First-principles data

B5SbAs4 in R3m, (11-20) surface, 5.2 Å film
functional: PBEsol
work function: 5.43 eV

(11-20)-oriented TiAlSiN surface in P6₃mc, 4.2 Å film
functional: r2SCAN
remark: doubtful: a label or description may not fit the structure that was computed
work function: 3.97 eV